DFT results

compound	symmetry	case	theory	remark	E_vac − E_CBM [eV]
GaIn2P2Sb	No. 119	(100) facet, film thickness 8.4 Å	r²SCAN	-	4.0
AgBaSF	No. 129	(100) facet, film thickness 12.6 Å	BEEF-vdW	-	2.9
RaCa2As2	P-3m1	(11-20) surface, 9.7 Å film	r²SCAN	-	2.3
K2Li3Br5	C2/m	(010) surface, 6.3 Å film	r²SCAN	-	1.4
TlLiKSb	No. 160	(11-20) facet, film thickness 9.4 Å	PBEsol	-	3.1
NaKPH	No. 156	(11-20) facet, film thickness 7.4 Å	LDA	-	2.5
Mn2PbI6	No. 12	2D sheet, thickness 1 layer	r2SCAN+D3(BJ)	-	3.7
NpO2F2	No. 166	2D sheet, 3 ML	rVV10	-	7.1
ilmenite-type MnNaCl3	-	(10-11) facet, film thickness 21.6 Å	HSE06	-	2.1
AlNi2Hf2Sb	No. 122	(100) facet, film thickness 10.5 Å	r2SCAN+rVV10	-	4.1
PbCs2F2Cl2	No. 139	(100) facet, film thickness 12.2 Å	PBEsol	-	1.6
Cd2SeTe	No. 122	(110) facet, film thickness 8.9 Å	PBEsol	-	4.1
GaIn4As4Sb	No. 119	(100) facet, film thickness 8.6 Å	HSE06	-	3.8
BiAuCaSe3	No. 11	(010) facet, film thickness 8.1 Å	PBEsol+D3	-	3.9
CaZrO3	Cmcm	(010) surface, 5.2 Å film	r²SCAN	-	1.1
AlGa4N2P3	-	thin film exposing the (11-20) face, approximately 7 Å thick, indexed in the unit cell of the ordered structure	HSE06	doubtful: this k-mesh is coarse for a metal	3.9